Formula	Space group	System	Theory	Remark	Result
bare molybdenum(110)	-	reaction HfCl4 → HfCl3* + Cl* at a full inhibitor layer of pyridine (bound by pyridine → C5H4N* + ½ H2; 4.6 per nm²), less one molecule per cell,, 1.54 nm² cell	rev-vdW-DF2//r²SCAN+rVV10	not checked against measurements; the inhibitors move aside, over an unknown barrier	ΔE_r for forming the adsorbed products from the non-interacting reactants -0.80 eV
ordered Hf0.5Zr0.5O2	Pc, #7	H interstitial adjacent to a substitutional F impurity at the O site, polar orthorhombic phase, Hf and Zr in alternate (001) planes, charge -1, spin 1/2, on the O site with 1 Hf and 2 Zr at a mean 2.11 Å, about C1 symmetry, nucleus: Hf with 7 O at 2.04 to 2.25 Å, 3.45 Å from the atom with the most spin	DD-PBE0 on HSE06 geometries	hardly checked against measurements for such a metal; this charge is never the stable one; the isotropic part lacks core polarization	isotropic hyperfine coupling constant of ¹⁷⁷Hf 17.5 MHz; ¹⁷⁷Hf anisotropic hyperfine parameter b (A∥ = a + 2b) -0.29 MHz
the intermediate in the aqueous cleavage of the Si-O bond of Si(CH3)3-OSiH3 (a cluster model of a low-k organosilicate) by HF	-	3 further explicit waters, etchant at 1 mol/L, associative path; at this point: adduct	ωB97M-V/SMD//B3LYP-D4	-	Si-O WBO (bond to leaving group) 0.46; IAO partial charge of the central Si 1.53 e; IAO charge on the leaving O -1.01 e; bond order (Wiberg) of the new Si–F linkage 0.32
gas-phase dissociation Ru(allyl)I(CO)2 → Ru(allyl)(CO)2 + I	-	-	ωB97M-V//ωB97X-D3(BJ)	not checked against measurements	BDE(0 K) 2.05 eV
reaction of SiHF(SiH3)2 with H2O2 in water to give SiHF(SiH3)(OSiH3) and H2O	-	undissociated molecules at 1 mol/L in pure water, no explicit solvent	LC-ωPBE-D3(BJ)/SMD//B3LYP-D4	checked against only a few measurements	free energy of reaction ΔG_r (T = 25 °C) -516.3 kJ mol⁻¹
SiH2I2 adsorbed on Si-terminated IrSi(011) (axes b < a < c)	-	-	r²SCAN+rVV10//rev-vdW-DF2	the same calculation in rev-vdW-DF2 missed its lab check; some starts fell apart, so it may be short-lived	adsorption energy E_ads (negative = bound) -0.85 eV; ΔE_f (vs. HI(g), SiH4(g), H2(g)) -2.25 eV
m-hafnium(IV) oxide	-	Co interstitial, net spin 2 μB at charge +1 and 1 μB at charge 0, in a metastable form at charge +1	HSE06	the host also self-traps holes; such energies were too low in their lab check	E_em for hole capture at q = 0 (vertical, if radiative) 3.21 eV
simulation model 2 of a non-crystalline SiO2 layer over non-crystalline InGaZnO4	-	O vacancy with added 2 F (charge 0; 1.5 Å into the amorphous InGaZnO4 from the interface; nearest its centre are F at 1.0 Å, Zn at 1.5 Å and F at 1.7 Å) in a stack	PBEsol on HSE06 geometries	atoms' shifts narrowly missed their lab check; one small model of the interface; includes a wider rearrangement of the stack	initial-state Zn 2p binding energy shift due to the defect, for a single atom 1.5 Å from the defect centre 0.17 eV; initial-state In 3d binding energy shift due to the defect, for a single atom 2.3 Å from the defect centre 0.56 eV; initial-state O 1s binding energy shift due to the defect, for a single atom 2.4 Å from the defect centre 0.34 eV; initial-state O 1s binding energy shift due to the defect, for a single atom 2.6 Å from the defect centre 0.40 eV; initial-state Zn 2p binding energy shift due to the defect, for a single atom 2.9 Å from the defect centre 0.27 eV; initial-state Ga 2p binding energy shift due to the defect, for a single atom 2.9 Å from the defect centre -0.05 eV